Simulation summary

Task: estimate the r2SCAN+D4 result for SbTeSe3 (space group P21/m, No. 11) (remark: doubtful: it includes the strain energy of another functional's geometry).
Answer: formation energy -0.04 eV/atom

Task: estimate the DFT-PBEsol result for Cu7Ag (space group Fm-3m, No. 225).
Answer: formation energy 0.06 eV/atom

Task: estimate the DFT (LDA) result for Zn4TaSc (space group P63mc, No. 186) (remark: doubtful: it includes the strain energy of another functional's geometry).
Answer: formation energy -0.13 eV/atom

Q: What does PET-OMat-S (machine-learned potential) give for NiCo2Mo3Si3 (space group P3m1, No. 156)?
A: The formation energy is 0.01 eV/atom.